First-principles data

According to r2SCAN meta-GGA, orthorhombic Ca3IrIn in #69 has a reflectivity at 450 nm of 46 %, a reflectivity at 550 nm of 57 %, a reflectivity at 633 nm of 60 % and a reflectivity at 650 nm of 61 %.